First-principles data

Q: What does r2SCAN+rVV10 give for antipolar orthorhombic (Pbca) ZrO2 with Si on 12.5% of the cation sites, with the dopants clustered on neighbouring sites (Zr$_{28}$Si$_{4}$O$_{64}$ supercell, zero stress)?
A: The Si effective coordination number is 4.9, the mean Si bond length is 1.744 Å, the Zr effective coordination number is 6.6, the mean Zr bond length is 2.143 Å, the O effective coordination number is 2.9 and the mean O bond length is 2.050 Å.

Q: What does r2SCAN-D4//ωB97X-D3(BJ) give for gaseous VCp (name: (cyclopentadienyl)vanadium) (remark: not checked against measurements; a ground state's spin is unsure)?
A: The adiabatic electron affinity (AEA) is 0.58 eV and the anion VDE is 0.56 eV.

Q: What does transition-state theory on HSE06-D3(BJ)//r2SCAN+rVV10 give for the reaction Mo(NMe2)4 → Mo(NMe2)3* + NMe2* (with further changes of bonds; Mo(NMe2)4 = tetrakis(dimethylamido)molybdenum) on hydroxylated monoclinic ZrO$_{2}$($\bar{1}$11) with 4.5 bridging OH nm⁻² (10 Pa gas pressure, 1.33 nm² cell) (remark: r2SCAN+rVV10 missed its lab check on sticking probabilities; a lower path may exist; includes a rearrangement of the surface; its electronic state is in doubt; other bonds change too; with estimated vibrations)?
A: The log10 of the site-normalised net rate (s⁻¹) at 150 °C, parallel reactions not considered is -3.8, the log10 of the site-normalised net rate (s⁻¹) at 250 °C, parallel reactions not considered is -3.1, the log10 of the site-normalised net rate (s⁻¹) at 350 °C, parallel reactions not considered is -3.6 and the log10 of the site-normalised net rate (s⁻¹) at 450 °C, parallel reactions not considered is -3.9.

Task: estimate the rev-vdW-DF2 result for the reaction CH3Cl* → CH3* + Cl* on Si-terminated Mo3Si(110).
Answer: length of the breaking C-Cl bond in the transition state 2.37 Å, imaginary frequency of the transition state (magnitude, rigid slab) 447 cm^-1, Q$_{ads}$^TS (Bader, net) -0.31 e and ΔZPE‡ (forward) -0.07 eV

Q: What does TASK give for missing O atom near the interface of amorphous Al$_{2}$O$_{3}$ with amorphous InGa$_{3}$Zn$_{2}$O$_{8}$ (distance from interface 1 into the amorphous InGa$_{3}$Zn$_{2}$O$_{8}$: 2.6 Å) (remark: one site in one model; a metastable level in HSE06; the same calculation in HSE06 missed its lab check)?
A: The ε(+1/0) − E$_{VBM}$, a-InGa$_{3}$Zn$_{2}$O$_{8}$ is 1.06 eV.

Q: What does rev-vdW-DF2 give for solid Pd(C8H8NO)2 (C8H8NO has SMILES CC([O-])=Cc1ccccn1) (molecular solid crystallizing in P21/c, primitive cell containing 2 formula units) (remark: this method missed its lab check on differences between like compounds)?
A: The ZPE correction to the sublimation energy is -3.1 kJ mol⁻¹.

Q: What does HSEsol give for the $\mathrm{V_{O}}$-$\mathrm{V_{In}}$ associate in monoclinic InGaZnO$_{4}$ [P2/m] (cation-ordered cell, minimum-energy defect configuration for every charge state) (remark: the supercell may bias an open shell's anisotropy; not checked against measurements)?
A: The minimum principal component of the elastic dipole tensor for q = 0 (positive = expansive) is -1.9 eV, the second-largest principal component of the elastic dipole tensor for charge state 0 (positive if the defect expands the lattice) is 4.1 eV and the maximum eigenvalue of the elastic dipole tensor P$_{ij}$ for q = 0 (positive = expansive) is 7.8 eV.

Task: estimate the transition-state theory on HSE06-D3(BJ)//r2SCAN+rVV10 result for the reaction O-H* + Hf(NMe2)4 → O-Hf(NMe2)3* + HNMe2 (Hf(NMe2)4 = tetrakis(dimethylamido)hafnium) at a full inhibitor layer of bis(dimethylamino)dimethylsilane (bound by SiMe2(NMe2)2 + H* → SiC4H12N* + C2H7N; 2.0 per nm²), less one molecule per cell, on amorphous TiO$_{2}$ with 4.1 OH/nm² (10 Pa gas pressure, 1.46 nm² cell) (remark: not checked against measurements; an unconfirmed saddle; one patch of a glass that a learned potential made; with estimated vibrations).
Answer: Arrhenius activation energy of the reaction from the adsorbed state at 250 °C 0.80 eV, base-10 logarithm of the unimolecular rate constant from the adsorbed state in s⁻¹ at 250 °C 5.4, decadic logarithm of the reverse reaction rate constant, k in s⁻¹, at 250 °C 6.3 and log10 of the reactive sticking probability at 250 °C -0.1

Q: What does r2SCAN-D4//PBE0-D3(BJ) give for the gas-phase reaction SiMe3(O2CH) → SiHMe3 + CO2 (remark: not checked against measurements)?
A: The one-step enthalpy of the transition state relative to the reactants at 298 K is 211.5 kJ mol⁻¹.

Q: What does a collision-limit estimate on r2SCAN-D4//PBE0-D3(BJ) give for the gas-phase reaction ZnH(vinyl) → ZnH + vinyl (remark: not checked against measurements)?
A: The log10 of an upper bound on the high-pressure rate constant in s⁻¹ at 200 °C is -16.9, the log10 of an upper bound on the high-pressure rate constant in s⁻¹ at 300 °C is -10.9 and the log10 of an upper bound on the high-pressure rate constant in s⁻¹ at 400 °C is -6.6.

Task: estimate the rev-vdW-DF2 result for the band of the antisymmetric Hf-N stretch of N bonded to two C and Hf (mixed with the rock of CH3 bonded to N; 2 modes per cell) at the reacting site after the step Si-H* + Hf(NMe2)4 → Si-Hf(NMe2)3* + HNMe2 on Si$_{0.5}$Ge$_{0.5}$(100)-(2×1):H (one H bonded to each dimer atom) (1.2 nm² surface cell) (remark: one random arrangement of the alloy; the product may have lower forms).
Answer: mean length of the bonds involved in the stretch 2.017 Å

Task: estimate the r2SCAN-D4//ωB97X-D3(BJ) result for the gas-phase reaction Mo(cyclo[CH2CHCHCHCHCHCH])(CO)2 + C6H5OH → MoH(cyclo[CH2CHCHCHCHCHCH])(OC6H5)(CO)2 (second reactant: a molecular model of a phenolic hydroxyl; surface modeled: an oxidised carbon mask, or a resist) (remark: not checked against measurements).
Answer: enthalpic barrier at 298 K from infinitely separated reactants along the singlet reaction path -20.7 kJ mol⁻¹

Q: What does r2SCAN give for polar Pca2₁ HfO$_{2}$ containing Ba on 9.38% of cation sites together with compensating O-site vacancies on 4.69% of O sites (0 GPa, Hf$_{29}$Ba$_{3}$O$_{61}$ quasirandom supercell, single configuration) (remark: not checked against measurements; a more distorted form of the stress-free polar phase is lower)?
A: The a-axis lattice constant is 5.299 Å, the unit-cell dimension along the b axis is 5.067 Å and the c-axis lattice constant is 5.154 Å.

Q: What does transition-state theory on rev-vdW-DF2//r2SCAN+rVV10 give for (1-ethyl-1,4-cyclohexadiene)(ethylbenzene)ruthenium adsorbed on a full inhibitor layer of butanal (bound by butanal → C4H7O* + ½ H2; 5.6 per nm²), less one molecule per cell, on bare TiN(100) (1.78 nm² cell, gas at 10 Pa) (remark: not checked against measurements; with estimated vibrations)?
A: The log10 of the fractional coverage of physisorbed or chemisorbed intact molecules in equilibrium with the gas at 250 °C, not counting reactions is -10.5.

Task: estimate the HSE06 (relaxed in HSE06) result for oxygen vacancy in 2:1:3 amorphous In-Ga-Zn oxide (In:Ga:Zn cation ratio) (162-atom cell, configuration 5, Fermi energy at the conduction band edge, ½O$_{2}$ reference) (remark: a learned potential made the glass; not checked against measurements).
Answer: E$_{form}$ (q = +2, most stable site) 1.79 eV and E$_{form}$ (q = 0, most stable site) 2.34 eV

Q: What does LC-ωPBE-D3(BJ)/SMD//B3LYP-D4 with no outer waters give for the aqueous conversion of [Fe(NH3)4(H2O)2]²⁺ (octahedral, quintet) to [Fe(NH3)4(H2O)]²⁺ (trigonal bipyramidal, quintet) (balanced by liquid water) (remark: not checked against measurements; a species may have a lower form)?
A: The ΔG°(25 °C) is 2.0 kJ mol⁻¹.

Task: estimate the PBEsol result for the fcc Ir(111) / 7 atomic planes of Ta-terminated WC-type TaN(0001) / fcc Ir(111) junction (bottom/middle/top, surface cell ratio 16:13:16, ε$_{max}$ = 1.8%, in-plane rotation of close-packed rows between adjacent crystals 14° (lower interface), 14° (upper interface), twin-related leads) (remark: the same calculation in r2SCAN missed its lab check; an idealized interface).
Answer: work of adhesion per unit area of the upper Ir to the TaN 6.17 J/m2

Q: What does PW6B95-D3(BJ)//ωB97X-D3(BJ) give for the gas-phase abstraction ScCl3 + SiH3 → ScCl2 + SiH3Cl (remark: the same calculation in ωB97M-V missed its lab check on activation energies; the saddle lies below the separated products)?
A: The enthalpic barrier at 298 K from infinitely separated reactants along the doublet reaction path is -28.7 kJ mol⁻¹.

Q: What does r2SCAN+rVV10 give for WF$_{6}$ on clean AlN(10$\bar{1}$0) (molecular adsorbate, areal density 1.08 nm⁻²) (remark: partly dissociated, with a bond stretched by over 18%; at best metastable, as a reacted form is lower in r2SCAN+rVV10)?
A: The Bader net charge on the adsorbed molecule or its fragments is -0.94 e and the ΔE$_{vac}$ on adsorption is 0.69 eV.

Q: What does HSE06 give for Si substituting for Ru in an amorphous SiO$_{2}$ capacitor with Ru(0001) electrodes and 1.1 additional O atoms per nm² (electrode surface layer at interface 1, local coordination 1×O + 9×Ru, areal concentration 10.5×10¹³ cm⁻²) (remark: one site in one model; run without spin)?
A: The Bader effective charge of the Si atom (negative = electrons gained) is 0.39 e.

Task: estimate the r2SCAN result for an O atom (bonded to 1 In and 3 Zn; 2.76 Å from the defect) at interstitial H (charge -1; as H on metal; nearest metals Zn at 1.7 Å, Zn at 1.7 Å, In at 2.8 Å, Ga at 3.0 Å and Zn at 3.4 Å) in amorphous InGaZnO_x (In/Ga/Zn molar ratio 1/1/4) (remark: such values missed their lab check; a learned potential made the glass; usually not the lowest form at this charge).
Answer: oxygen-17 quadrupolar coupling C_Q 1.99 MHz and quadrupole asymmetry parameter η 0.27

Task: estimate the ωB97M(2)//PBE0-D3(BJ) result for the gas-phase reaction SiCl3I → SiCl3 + I.
Answer: bond dissociation enthalpy at 298 K 304.4 kJ mol⁻¹

Q: What does RPBE give for regular Zn-O bond near the a-HfO$_{2}$/a-InGaZnO$_{4}$ interface (0.4 Å into the amorphous HfO2 from interface 1, total charge 0, reaction: Zn-O + H2 → Zn-H + H-O) (remark: one path at one site in one model; the products have a lower arrangement; not checked against measurements)?
A: The activation energy of the reverse reaction is 0.34 eV.

Task: estimate the r2SCAN result for $\mathrm{Pt_{i}}$ in hexagonal Ti$_{5}$Si$_{3}$ [P6$_{3}$/mcm] (remark: a lower electronic state may exist).
Answer: local magnetic moment on Pt 0.0 μB, V$_{rel}$ 19.1 Å^3, shortest Pt-Ti interatomic distance 2.30 Å and shortest Pt-Si interatomic distance 2.90 Å